Y<sub>4</sub>SnAsS<sub>2</sub> (space group P2/m) by DFT (r2SCAN) => average As-site bond length (6 nearest neighbors) 2.895 Å
Sc4AsTeSeS (space group P2/m) by DFT (r2SCAN) => average As-site bond length (6 nearest neighbors) 2.699 Å